Computed values

GeSiON2 (Cm) was studied in DFT-r2SCAN, where its K_0 equals 118 GPa.
Within DFT-r2SCAN, the scandium silicide Sc5Si4 (Cmce) is found to have a K_0 of 92 GPa.
Within r²SCAN+rVV10, the lithium bismuth sulfide LiBiS2 (I41/amd) is found to have a K_0 of 56 GPa.
Within DFT-r2SCAN, the erbium rhodium germanide ErRhGe (Pnma) is found to have a K_0 of 134 GPa.
Within DFT-r2SCAN, Na3Pd20P6 (Fm-3m) is found to have a K_0 of 147 GPa.
Cr3(PO4)2 (P21/c) was studied in r²SCAN+U, where its K_0 equals 104 GPa.
Within DFT-r2SCAN, PbMgO3 (R-3) is found to have a K_0 of 138 GPa.
the niobium nitride Nb3N2 (R-3c) was studied in DFT-r2SCAN, where its K_0 equals 287 GPa.
Within DFT-r2SCAN, the magnesium zirconium nitride MgZr3N4 (Pm-3m) is found to have a K_0 of 244 GPa.
Within DFT-r2SCAN, Ti8V15O52(AsO4) (R3) is found to have a K_0 of 20 GPa.
YO(NO3) (Pcca) was studied in r²SCAN+D4, where its K_0 equals 57 GPa.
hcp Gd (P63/mmc) was studied in DFT-r2SCAN, where its K_0 equals 38 GPa. Experiment gives Gd (P63/mmc) a bulk modulus of 37.9 GPa (α, close-packed hexagonal, 300 K).